Computed values

Calculations on an O atom (bonded to 1 In, 2 Ga and 1 Zn; to 1 In and 2 Ga without the defect; 3.91 Å from the defect) at interstitial H (charge +1; as a hydroxyl; nearest metals Zn at 2.5 Å, Zn at 2.7 Å, Zn at 2.8 Å, In at 2.9 Å and Ga at 3.6 Å) in amorphous In-Ga-Zn oxide (In:Ga:Zn = 4:2:3) with r2SCAN (remark: such values missed their lab check; a learned potential made the glass) yield a quadrupole coupling C_Q of ¹⁷O of -4.67 MHz and a field-gradient asymmetry η of 0.26.

Calculations on an O atom (bonded to 1 In, 1 Ga and 1 Zn; 3.28 Å from the defect) at interstitial H (charge -1; as H on metal; nearest metals In at 1.8 Å, Ga at 1.9 Å, Ga at 2.5 Å, Ga at 2.8 Å and In at 3.8 Å) in amorphous InGaZnO4 generated with a cooling rate of 3 K/ps with HSE06 on r2SCAN geometries (remark: such values missed their lab check; a learned potential made the glass; usually not the lowest form at this charge; includes a lasting rearrangement of the glass) yield a quadrupole coupling C_Q of ¹⁷O of 4.98 MHz.

With r2SCAN, we obtain for an O atom (bonded to 1 In and 2 Ga; 2.60 Å from the defect) at interstitial H (charge -1; as H on metal; nearest metals Zn at 1.6 Å, Zn at 1.7 Å, Ga at 2.3 Å, Zn at 2.8 Å and In at 3.1 Å) in amorphous oxide with a metal composition of In:Ga:Zn = 1:3:6 (remark: such values missed their lab check; a learned potential made the glass; usually not the lowest form at this charge) a quadrupole coupling C_Q of ¹⁷O of 5.36 MHz and a field-gradient asymmetry η of 0.31.

Calculations on an O atom (bonded to 1 In and 2 Ga; 1.80 Å from the defect) at interstitial H (charge +1; as a hydroxyl; nearest metals In at 2.6 Å, Ga at 2.6 Å, In at 2.6 Å, Ga at 2.6 Å and In at 2.9 Å) in amorphous In-Ga-Zn oxide (In:Ga:Zn = 2:1:1) with r2SCAN (remark: such values missed their lab check; a learned potential made the glass; includes a lasting rearrangement of the glass) yield a quadrupole coupling C_Q of ¹⁷O of 4.42 MHz and a field-gradient asymmetry η of 0.49.

With HSE06 on r2SCAN geometries, we obtain for an O atom (bonded to 3 Ga; 2.99 Å from the defect) at interstitial H (charge +1; as a hydroxyl; nearest metals Ga at 2.5 Å, Ga at 2.5 Å, In at 2.6 Å, Ga at 2.7 Å and In at 3.1 Å) in amorphous oxide with a metal composition of In:Ga:Zn = 2:2:1 (remark: such values missed their lab check; a learned potential made the glass) a quadrupole coupling C_Q of ¹⁷O of 4.96 MHz.

Calculations on an O atom (bonded to 1 In and 3 Zn; 3.73 Å from the defect) at an O vacancy (charge 0; the missing O was bonded to 1 In and 3 Zn; nearest metals In at 1.6 Å, Zn at 1.8 Å, Zn at 2.3 Å, Zn at 2.4 Å and Ga at 3.6 Å) in amorphous oxide with a metal composition of In:Ga:Zn = 1:1:2 with r2SCAN (remark: such values missed their lab check; a learned potential made the glass) yield a quadrupole coupling C_Q of ¹⁷O of 3.02 MHz and a field-gradient asymmetry η of 0.24.

With HSE06 on r2SCAN geometries, we obtain for an O atom (bonded to 3 Ga at 1.85 to 1.95 Å) in amorphous Ga2O3 (sample 3, generated by quenching, no defect introduced) (remark: such values missed their lab check; a learned potential made the glass) a quadrupole coupling C_Q of ¹⁷O of 6.26 MHz.

With HSE06 on r2SCAN geometries, we obtain for an O atom (bonded to 4 In; 2.95 Å from the defect) at interstitial H (charge +1; as a hydroxyl; nearest metals In at 2.6 Å, In at 2.7 Å, In at 2.9 Å, In at 3.0 Å and In at 3.2 Å) in a-InZnO (In:Zn = 5:1) (remark: such values missed their lab check; a learned potential made the glass) a quadrupole coupling C_Q of ¹⁷O of 3.15 MHz.

With r2SCAN, we obtain for an O atom (bonded to 1 In and 3 Zn; 2.99 Å from the defect) at interstitial H (charge +1; as a hydroxyl; nearest metals Zn at 2.4 Å, Zn at 2.5 Å, Zn at 2.6 Å, In at 2.7 Å and Zn at 2.8 Å) in a-InZnO (In:Zn = 1:3) (remark: such values missed their lab check; a learned potential made the glass; includes a lasting rearrangement of the glass) a quadrupole coupling C_Q of ¹⁷O of -3.17 MHz and a field-gradient asymmetry η of 0.56.

With LAK on r2SCAN geometries, we obtain for an O atom (bonded to 4 In at 2.09 to 2.25 Å) in amorphous In2O3 (sample 4, generated by quenching, no defect introduced) (remark: such values missed their lab check; a learned potential made the glass) a quadrupole coupling C_Q of ¹⁷O of -2.36 MHz.

Calculations on an O atom (bonded to 2 In and 2 Zn; 3.11 Å from the defect) at an O vacancy (charge +2; the missing O was bonded to 1 In, 1 Ga and 2 Zn; nearest metals In at 2.3 Å, Zn at 2.4 Å, Zn at 2.5 Å, Ga at 3.1 Å and Zn at 3.2 Å) in amorphous oxide with a metal composition of In:Ga:Zn = 4:1:1 with r2SCAN (remark: such values missed their lab check; a learned potential made the glass; includes a lasting rearrangement of the glass) yield a quadrupole coupling C_Q of ¹⁷O of -1.77 MHz and a field-gradient asymmetry η of 0.52.

With LAK on r2SCAN geometries, we obtain for an O atom (bonded to 3 In and 1 Zn; 3.19 Å from the defect) at an O vacancy holding one H (charge +1; as H on metal; the missing O was bonded to 3 In and 1 Zn; nearest metals Zn at 1.6 Å, In at 2.1 Å, In at 2.6 Å, Zn at 3.0 Å and In at 3.0 Å) in amorphous oxide with a metal composition of In:Ga:Zn = 5:1:3 (remark: such values missed their lab check; a learned potential made the glass) a quadrupole coupling C_Q of ¹⁷O of 1.76 MHz.

Calculations on an O atom (bonded to 2 In and 2 Zn; 3.91 Å from the defect) at an O vacancy (charge 0; the missing O was bonded to 1 In and 3 Zn; nearest metals In at 1.3 Å, Zn at 1.7 Å, Zn at 2.4 Å, Zn at 2.6 Å and Zn at 3.5 Å) in a-InZnO (In:Zn = 1:2) with r2SCAN (remark: such values missed their lab check; a learned potential made the glass) yield a quadrupole coupling C_Q of ¹⁷O of 3.65 MHz and a field-gradient asymmetry η of 0.40.

With HSE06 on r2SCAN geometries, we obtain for an O atom (bonded to 1 In and 3 Zn at 2.00 to 2.09 Å) in amorphous oxide with a metal composition of In:Ga:Zn = 2:1:2 (sample 3, generated by quenching, no defect introduced) (remark: such values missed their lab check; a learned potential made the glass) a quadrupole coupling C_Q of ¹⁷O of 1.58 MHz.

With r2SCAN, we obtain for an O atom (bonded to 1 Ga and 2 Zn at 1.83 to 1.95 Å) in amorphous oxide with a metal composition of In:Ga:Zn = 2:1:3 (sample 1, generated by quenching, no defect introduced) (remark: such values missed their lab check; a learned potential made the glass) a quadrupole coupling C_Q of ¹⁷O of 3.70 MHz and a field-gradient asymmetry η of 0.84.

Calculations on an O atom (bonded to 2 Ga and 1 Zn at 1.84 to 2.05 Å) in amorphous oxide with a metal composition of In:Ga:Zn = 1:2:1 (sample 4, generated by quenching, no defect introduced) with LAK on r2SCAN geometries (remark: such values missed their lab check; a learned potential made the glass) yield a quadrupole coupling C_Q of ¹⁷O of 4.66 MHz.

With HSE06 on r2SCAN geometries, we obtain for an O atom (bonded to 2 Ga and 1 Zn; 3.05 Å from the defect) at interstitial H (charge +1; as a hydroxyl; nearest metals Zn at 2.3 Å, Ga at 2.4 Å, Ga at 2.7 Å, Zn at 2.8 Å and Zn at 3.2 Å) in amorphous In-Ga-Zn oxide (In:Ga:Zn = 1:1:4) (remark: such values missed their lab check; a learned potential made the glass; includes a lasting rearrangement of the glass) a quadrupole coupling C_Q of ¹⁷O of 5.83 MHz.

Calculations on an O atom (bonded to 3 In and 1 Zn; 2.76 Å from the defect) at an O vacancy holding one H (charge +1; as H on metal; the missing O was bonded to 3 In and 1 Zn; nearest metals Zn at 1.8 Å, In at 2.1 Å, In at 2.5 Å, In at 2.6 Å and Zn at 3.6 Å) in amorphous oxide with a metal composition of In:Ga:Zn = 3:1:2 with HSE06 on r2SCAN geometries (remark: such values missed their lab check; a learned potential made the glass; the sign means little, as η is near 1) yield a quadrupole coupling C_Q of ¹⁷O of -1.94 MHz.

With r2SCAN, we obtain for an O atom (bonded to 1 In and 3 Ga; 3.33 Å from the defect) at interstitial H (charge -1; as a hydroxyl; nearest metals Zn at 2.4 Å, Zn at 2.5 Å, Ga at 2.5 Å, Zn at 2.8 Å and In at 3.1 Å) in amorphous oxide with a metal composition of In:Ga:Zn = 1:3:2 (remark: such values missed their lab check; a learned potential made the glass; metals trap two of the electrons, and in HSE06 such forms are almost never as stable as charge +1; includes a lasting rearrangement of the glass; the sign means little, as η is near 1) a quadrupole coupling C_Q of ¹⁷O of 2.70 MHz and a field-gradient asymmetry η of 0.93.

With LAK on r2SCAN geometries, we obtain for an O atom (bonded to 2 In and 1 Ga at 1.88 to 2.20 Å) in a-InGaO (In:Ga = 1:5) (sample 2, generated by quenching, no defect introduced) (remark: such values missed their lab check; a learned potential made the glass) a quadrupole coupling C_Q of ¹⁷O of 5.10 MHz.

With HSE06 on r2SCAN geometries, we obtain for an O atom (bonded to 2 In and 1 Ga; 3.87 Å from the defect) at an O vacancy holding one H (charge +1; as H on metal; the missing O was bonded to 2 In and 2 Zn; nearest metals Zn at 1.8 Å, In at 2.2 Å, Zn at 2.6 Å, In at 3.1 Å and Ga at 3.1 Å) in amorphous oxide with a metal composition of In:Ga:Zn = 3:1:1 (remark: such values missed their lab check; a learned potential made the glass) a quadrupole coupling C_Q of ¹⁷O of 3.40 MHz.

With LAK on r2SCAN geometries, we obtain for an O atom (bonded to 1 Ga and 2 Zn at 1.81 to 1.96 Å) in a-GaZnO (Ga:Zn = 1:5) (sample 1, generated by quenching, no defect introduced) (remark: such values missed their lab check; a learned potential made the glass; the sign means little, as η is near 1) a quadrupole coupling C_Q of ¹⁷O of -4.29 MHz.

Calculations on an O atom (bonded to 1 In and 2 Ga; 3.53 Å from the defect) at an O vacancy (charge 0; the missing O was bonded to 1 In and 2 Ga; nearest metals Ga at 1.3 Å, Ga at 1.7 Å, In at 2.5 Å, Ga at 3.1 Å and Ga at 3.4 Å) in amorphous oxide with a metal composition of In:Ga:Zn = 1:4:1 with LAK on r2SCAN geometries (remark: such values missed their lab check; a learned potential made the glass) yield a quadrupole coupling C_Q of ¹⁷O of 3.31 MHz.